| Crystal | System | Theory | Remark | N···N distance in the TS, breaking bond [Å] | Magnitude of the imaginary frequency at the transition state in the rigid-slab approximation [1/cm] | Total net Bader charge of the adsorbed species in the TS geometry [e] | Zero-point energy contribution to the forward activation barrier [eV] |
|---|---|---|---|---|---|---|---|
| elementary step N2O* → NO* + N* on CH2CHCHCH2-covered Mo(110) with 1.8 preadsorbed CH2CHCHCH2 per nm² | simulation cell of 1.12 nm² in the surface plane | rev-vdW-DF2 | the layer has a lower arrangement that the search missed; the layer rearranges into a higher form than its reference, and a lower one may exist | 1.79 | 371 | -1.80 | -0.03 |
| reaction N2H4* → 2 NH2* on Ir(211) precovered with 1.6 (EtCp) per nm² | simulation cell of 1.82 nm² in the surface plane | rev-vdW-DF2 | - | 1.75 | 460 | 0.05 | -0.08 |
| (CH3)2NNH2* → N(CH3)2* + NH2* on PF3/Ru(0001) (PF3 precoverage = 2.9 nm⁻²) | simulation cell of 1.02 nm² in the surface plane | rev-vdW-DF2 | - | 2.01 | 285 | -0.04 | -0.12 |